{"formula": "Sr2Ti2Ir4Ga", "sg": "C2/m", "xc": "PBE", "E_form [eV/atom]": -0.56}